DFT results

crystal & symmetry & system & experiment & method & remark & result \\
\hline
Al4Se3S3 & P1 & - & - & r2SCAN & - & formation energy -1.13 eV per atom \\
tetragonal gallium nitride & P4$_2$/mnm & - & GaN (P63mc): band gap 3.42 eV (direct) & HSE06 & - & calculated band gap 3.19 eV \\
rhombohedral KCd$_2$BO$_3$BrCl & R3 & - & - & PBEsol & - & static dielectric constant 6.4 \\
tetragonal ordered Ge$_{0.5}$Si$_{0.5}$C & P-4m2 & - & - & RS-DDH & - & calculated smallest direct gap 2.680 eV \\
trigonal MgHgZn$_2$S$_4$ & P3m1 & - & - & r2SCAN & - & density 4.595 g/cm³; mean distance to the nearest neighbour 2.380 Å; lattice constant a 3.938 Å; lattice constant c 13.02 Å; mean distance from the S site to its 4 nearest neighbours 2.425 Å \\
TiMo4 & R-3m & - & - & HSE06 & - & volume 15.4 Å³ per atom \\
GaAl4N2As3 & R3m & +0.75% biaxial strain in the (0001) plane & - & PBEsol & without LO-TO splitting & highest zone-center phonon 685 cm⁻¹ \\
orthorhombic Ni$_4$Ag & Immm & - & - & PBEsol & doubtful: it relaxed to a cell whose proportions differ from the given one's by over 8% & calculated band gap 0.00 eV \\
tetragonal LuSi$_2$TaO$_8$ & I-4m2 & - & - & PBEsol & - & volume 10.8 Å³ per atom \\
MgHfNi2 & Fm-3m & - & - & PBEsol & - & lowest optical phonon at the zone centre (negative if imaginary) 136.7 cm⁻¹ \\
TiTa2N & P4/nmm & on the lattice of TiV2N & - & WC & - & density of states within about 0.2 eV of the Fermi level 0.497 states/eV per atom \\
monoclinic NaSiH & P2$_1$/m & - & - & PBEsol & without LO-TO splitting & highest zone-center phonon 1788 cm⁻¹ \\
orthorhombic SrTiSi$_2$O$_7$ & Cmcm & - & - & SevenNet-l3i5+D3(BJ) (machine-learned potential) & - & formation energy -3.01 eV per atom \\
tetragonal LaAuCdGe$_2$ & I-4m2 & - & - & r2SCAN-L & - & calculated band gap 0.00 eV \\
hexagonal BaCdOSe & P6$_3$mc & - & - & r2SCAN & - & volume 25.5 Å³ per atom \\
hexagonal CaRhAl & P-62m & - & - & LDA & - & formation energy -0.65 eV per atom \\
Cs6OTeS & P3m1 & - & - & r2SCAN+D4 & - & mean electronic relative permittivity 3.967; long-wavelength refractive index (mean over directions) 1.992; birefringence (extraordinary less ordinary index) 0.009 \\
cubic ZnCu$_3$ & Fm-3m & - & - & MACE-MPA-0 (machine-learned potential) & - & lowest optical phonon at the zone centre (negative if imaginary) 146.9 cm⁻¹ \\
Cs2BaSrF6 & Fm-3m & - & - & PBEsol & - & formation energy -3.37 eV per atom \\
orthorhombic CuPb$_2$P$_3$ & Imm2 & - & - & AM05 & - & volume 24.6 Å³ per atom \\
cubic tungsten dioxide & Fm-3m & - & - & LDA & without LO-TO splitting & highest zone-center phonon 568 cm⁻¹ \\
orthorhombic BaScLiSSe$_2$ & Cmcm & +2% equibiaxial strain in (100) & - & PET-MAD-S 1.6 (machine-learned potential) & - & volume 24.3 Å³ per atom \\
rhombohedral Ir$_4$P$_4$TeSe$_3$ & R3 & at the lattice parameters of Ir$_4$As$_4$TeSe$_3$ & - & HSE06 & - & mean distance to the nearest neighbour 2.401 Å; mean distance from the P site to its 4 nearest neighbours 2.419 Å \\
tetragonal MgAgAs & P4/nmm & - & - & r2SCAN & - & density of states within about 0.2 eV of the Fermi level 0.037 states/eV per atom \\
MgPt6Pd & Fm-3m & - & - & r2SCAN & - & phonon-limited resistivity at 300 K 9.9 μΩ cm \\
AgCuTlInTe4 & I-4 & - & - & LDA & - & bulk modulus 49 GPa \\
tetragonal CoPt$_2$Sn & P4/mmm & - & - & r2SCAN & not the ground state & formation energy -0.25 eV per atom \\
tetragonal TaCuZn$_2$ & P4mm & - & - & r2SCAN+SOC & - & density of states within about 0.2 eV of the Fermi level 0.380 states/eV per atom; mean Fermi velocity 6.789 10⁵ m/s \\
GaAsS4 & I-4 & - & - & r2SCAN & doubtful & hole mass (harmonic mean over directions) 0.996 m_e \\
orthorhombic KNa$_2$P & Pmmn & - & - & PBEsol & - & volume 27.5 Å³ per atom \\
tetragonal Zn$_5$Al$_2$S$_8$ & I-4m2 & - & - & PBEsol & - & electron effective mass 0.21 electron masses \\
monoclinic NaAg$_2$TiF$_7$ & Cm & - & - & PBEsol & - & mean distance from Ag to its 9 nearest neighbours 2.647 Å; mean distance from Na to its 9 nearest neighbours 2.590 Å \\